Computed values

compound  symmetry  case  method  remark  result
cubic Y2O3  Ia-3, #206  Al atom occupying an Y lattice site (Al_Y), charge -1, spin 1/2, on the Y site with 6 O at a mean 2.28 Å, about C1 symmetry, nucleus: Y with 6 O at 2.22 to 2.47 Å, with the most spin  DD-PBE0 on HSE06 geometries  hardly checked against measurements for such a metal; the orbital term is left out, and may be large; the isotropic part lacks core polarization  ⁸⁹Y Fermi contact coupling a_iso -60.5 MHz; ⁸⁹Y uniaxial hyperfine constant (A∥ − a_iso)/2 -3.20 MHz
bixbyite In2O3  Ia-3, #206  Zr–vacancy defect pair (Zr_In–Vac_In), in its lowest form at each charge  hybrid DFT (HSE06)  not checked against measurements  formation energy change ΔE_form at the VBM for defect charge -2 and a -1.5% hydrostatic change in cell volume 85 meV; formation energy change ΔE_form at the VBM for defect charge -2 and a +1.5% hydrostatic change in cell volume -98 meV; E_f(ε) − E_f(0) for charge state q = -2 with E_F at the VBM, biaxial strain ε = -2% in the (001) plane, most favorable orientation -31 meV; E_f(ε) − E_f(0) for charge state q = -2 with E_F at the VBM, biaxial strain ε = +2% in the (001) plane, most favorable orientation -286 meV; formation energy at -1% strain under [110] uniaxial stress relative to the unstrained crystal, charge state -2, energetically most favourable orientation, Fermi level at the valence band maximum -23 meV; formation energy at +1% strain under [110] uniaxial stress relative to the unstrained crystal, charge state -2, energetically most favourable orientation, Fermi level at the valence band maximum -60 meV
Ni1 Si1  Pnma, #62  N at a vacancy of Ni near Ni on Si's site  DFT (r2SCAN)  not checked against measurements  formation energy relative to that of off-center N on Si's site -0.21 eV
ZnTe (F-43m) with Li on 6.25% of the Zn sites (1.1×10²¹ cm⁻³)  -  periodic array of neutral dopants, at the undoped r2SCAN+rVV10 lattice, no spin-orbit coupling  HSE06 on r2SCAN geometries  not checked against measurements  Fermi energy measured down from the top of the valence band in the dopant-free host with as many holes and a uniform neutralizing background 0.260 eV
the reaction N2O* → NO* + N* on Mo(110) precovered with 10.7 O per nm²  -  1.12 nm² cell  harmonic transition-state theory on r2SCAN+rVV10//rev-vdW-DF2  the same calculation in rev-vdW-DF2 missed its lab check on clean surfaces' barriers; the layer rearranges into a higher form than its reference, and a lower one may exist; an adsorbed state may be short-lived; it may split as it lands; the layer has a lower arrangement that the search missed; the barrier may be far too high, as the path may not begin at the reactant's lowest pose; the barrier may be far too high, as the top wasn't joined to the reactant; no saddle, as the path falls straight to the products  decadic logarithm of the forward rate coefficient in s⁻¹ at 200 °C 5.3; decadic logarithm of the forward rate coefficient in s⁻¹ at 300 °C 6.8; decadic logarithm of the forward rate coefficient in s⁻¹ at 400 °C 7.9
abstraction Ta(CH3O)5(g) + O(g) → Ta(CH3O)4(HCHO)(g) + OH(g)  -  -  ωB97M-V//ωB97X-D3(BJ)  this method missed its lab check on activation energies  activation enthalpy ΔH‡ at 298 K for the triplet pathway from isolated reactants -38.6 kJ mol⁻¹
clean (110) surface of InP  -  Cl atom (in Cl3Ti; bonded to Ti; one of 3 alike) of the adsorbed product of the step TiCl4 → TiCl3* + Cl*, coverage 0.68 per nm²  r2SCAN+rVV10  the product may have lower forms  d_Cl-Ti 2.23 angstrom; vertical position with respect to the top non-H surface atom prior to adsorption 1.5 angstrom
clean Cu(110)  -  ordered monolayer of the carboxylic acid C11H5F17O2 (R-COOH → RCOO* + ½ H2, R = 1H,1H,2H,2H-perfluorodecyl), 2.79 molecules per nm², 1 per cell  BEEF-vdW on rev-vdW-DF2 geometries  not checked against measurements  φ (uncoated substrate) 4.66 eV
platinum in place of an ruthenium atom in amorphous Ru50Zr50  -  mean over sites  DFT (r2SCAN)  a learned potential made the glass  Pt Bader charge -1.77 e; QTAIM atomic volume of Pt 24.0 Å³; local moment on the Pt atom 0 μ_B; distance from Pt to its nearest neighbor 2.72 angstrom
one K atom on suspended single-layer 1H-MoSe2 with a vacancy cluster of one Mo plus three nearest-neighbour Se atoms, cut from the top face  -  -  HSE06+rVV10 on r2SCAN+rVV10 geometries  the same calculation in r2SCAN+rVV10 missed its lab check  binding energy at the most stable site, relative to the free atom (positive = bound) 2.83 eV; energy at the penetration transition state, referenced to the free atom -0.52 eV; ΔE_min (ref. adatom on pristine sheet) -1.25 eV; energy of the penetration transition state referenced to the adatom on the pristine sheet 1.06 eV
ordered Hf0.5Zr0.5O2  Pc, #7  Y–H defect pair (Y_Hf–H_i), polar orthorhombic phase, Hf and Zr in alternate (001) planes, charge 0, atom: O with 1 H at 0.98 Å, 1 Hf at 2.13 Å, 1 Zr at 2.31 Å and 1 Y at 2.34 Å, 1.0 Å from the defect  HSE06 ΔSCF on r2SCAN geometries  such values missed their lab check  O 1s core-level shift relative to the same site in the perfect crystal 2.31 eV; O 1s binding energy minus its site-averaged value in the defect-free lattice 2.07 eV
freestanding (001)-oriented HfO2 thin film 6 cation layers thick, cut from the ferroelectric orthorhombic Pca2_1 phase  -  polar axis c, 1×2 cell, with 2 × (OH⁻ added on the positive face and H⁺ added on the negative face), doped with 2 Sm for Hf and 1 O vacancy per 52 Å² cell, dopants in the outermost cation layer at the polarization's negative face  r2SCAN+rVV10  not checked against measurements  min. Sm–Sm pair distance 3.52 angstrom; minimum distance between Sm and the oxygen vacancy 2.23 angstrom
aqueous cleavage of the Si-H bond of SiH2(NH2)-H (a cluster model of hydrogen-rich nitride or polysilazane) by F⁻  -  3 further explicit waters, etchant at 1 mol/L, associative path  PBE0-D3(BJ)/SMD//B3LYP-D4  this method missed its lab check; the change with temperature is unreliable  log10 of the per-bond transition state theory rate in s⁻¹ at 80 °C in 1 M etchant 1.6
W2C  P-31m  Sc migration by the vacancy mechanism, on W's site, paired with a vacancy of W  optB86b-vdW on r2SCAN geometries  not checked against measurements; activation energies built on it missed their lab check  migration barrier within the (001) plane 3.10 eV; E_m (3D), upper bound 3.27 eV; energy of the highest solute–vacancy exchange transition state above the lowest-energy solute–vacancy pair 2.31 eV
the third transition state in the aqueous cleavage of the Ge-Ge bond of Ge(OH)3-GeH3 (a cluster model of germanium) by water (helped by H3PO4)  -  3 further explicit waters, etchant at 1 mol/L, associative path; at this point: Ge-O breaks  ωB97M-V/SMD//B3LYP-D4  -  Wiberg bond index of the Ge–Ge bond to the leaving group 0.89; IAO charge on the central Ge atom 1.30 e; leaving-germanium IAO charge 0.28 e
gaseous MoO2F2  -  name: difluorodioxomolybdenum  binary-encounter-Bethe (BEB) theory on G0W0 levels//ωB97X-D3(BJ)  not checked against measurements  Maxwellian-averaged ionization rate coefficient at an electron temperature of 2 eV 4.3e-17 m³/s; Maxwellian-averaged ionization rate coefficient at an electron temperature of 3 eV 6.1e-16 m³/s; Maxwellian-averaged ionization rate coefficient at an electron temperature of 5 eV 6e-15 m³/s; Maxwellian-averaged ionization rate coefficient at an electron temperature of 10 eV 4.3e-14 m³/s
bimolecular gas-phase exchange TaH2I3 + SiH4 → TaH3I2 + SiH3I  -  -  PBE0-D3(BJ)//ωB97X-D3(BJ)  not checked against measurements  ΔH of reaction at 298 K 80.3 kJ mol⁻¹
pre-reactive complex for gas-phase ligand exchange between GaF3 and GeH4 to form GaHF2 and GeH3F  -  singlet  r2SCAN-D4//ωB97X-D3(BJ)  not checked against measurements  298 K enthalpy referenced to the isolated reactants -38.5 kJ mol⁻¹
gas-phase ion-pair formation e⁻ + Co(MeCp)(chd) → Co(chd)⁺ + MeCp⁻ + e⁻  -  chd: 1,3-cyclohexadiene  PBE0-D3(BJ)//ωB97X-D3(BJ)  not checked against measurements  thermodynamic energy threshold E_thr at 0 K 8.23 eV
cubic diamond (Fd-3m) with 3.12% substitution of C by Te (dopant density 5.5×10²¹ cm⁻³)  -  periodic array of neutral dopants, at the undoped r2SCAN lattice, site symmetry 3m, no spin-orbit coupling  LAK on r2SCAN geometries  not checked against measurements; another form is close in energy, and other methods may prefer it; its carriers are neither clearly free nor bound  ΔE_VBM (doped minus undoped, host cores aligned) 0.177 eV; Bloch character retained by the valence band edge 83 %; projection of the VBM state onto Te 11 %
Rh_3 on clean Si(100)-p(2×2) with buckled dimers  -  lowest form found, including any reaction with the surface  r2SCAN+rVV10  this method missed its lab check; an atom lies within the surface; the lowest form lies wholly beneath the top layer; it reacts with the surface, and a lower structure may well be missing  energy per atom to break the cluster up completely into isolated adatoms on the surface 1.03 eV; excess energy per atom relative to the bulk metal -0.56 eV
zinc blende GaN with Cr on 8.33% of the cation sites  -  stress-free, one quasi-random Ga44Cr4N48 cell  HSE06 on r2SCAN+rVV10 geometries  not checked against measurements  total energy difference with respect to the wurtzite phase 15.1 meV per formula unit
clean Rh(111)  -  W atom (in Cl3W; bonded to 3 Cl, and to 4 Rh of the surface) of the adsorbed product of the step WCl4* → WCl3* + Cl* (earlier: WCl5 dissociates at its bond to Cl), coverage 1.01 per nm²  r2SCAN+rVV10  the product may have lower forms  distance from W to its nearest bonded Cl neighbour 2.31 angstrom; longest W–Cl bond 2.52 angstrom; shortest W–Rh bond length to the surface 2.29 angstrom; length of the longest bond from tungsten to surface rhodium 3.01 angstrom; vertical position with respect to the top non-H surface atom prior to adsorption 1.9 angstrom
reconstructed a-InGaZnO4 surface with OH, further modified with 0.9 HCl per nm²  -  recoil ejection of InCl from the surface, kick along the outward normal to the group InCl as a whole, which has 5 In-O bonds to the surface and whose In lies 1.94 Å below the highest atom, 1.16 nm² cell at 0 K, one trajectory after a recoil of 10.08 eV, the departing fragment being the kicked atoms with any ligands that hung on them, less any that have broken away  r2SCAN molecular dynamics  may be off, as the trajectory didn't conserve energy well; a learned potential made the glass  kinetic energy associated with the fragment's normal velocity at 176.8 fs 0.66 eV; kinetic energy associated with the fragment's normal velocity at 233.8 fs 0.66 eV; kinetic energy associated with the fragment's normal velocity at 285.92 fs 0.80 eV; kinetic energy associated with the fragment's normal velocity at 342.76 fs 0.60 eV